DFT results

According to r2SCAN+rVV10, (NH4)2Cd(NH3)2(C2O4)Cl2 [P-1] has a modulus of rigidity of 11 GPa and an elastic modulus (E) of 28 GPa.
According to DFT-r2SCAN, Y4SiTe3 [P2/c] has a ρ of 5.57 g/cc, a decomposition energy (negative if stable) of 1 meV per atom, an E_coh of 4.98 eV per atom and a total DOS at the Fermi energy of 0.36 per eV per atom.